| Compound | Space group | Functional | Ag 4d PDOS at E_F (states/eV/Ag atom) | Si 3p PDOS at E_F (states/eV/Si atom) |
|---|---|---|---|---|
| Ag₈Si (silver silicide) | I4/mmm | r2SCAN | 0.045 | 0.68 |